Formula; Symmetry; Functional; Specific surface energy [J/m²]
Hf3N4(101) slab; #12; r²SCAN; 1.44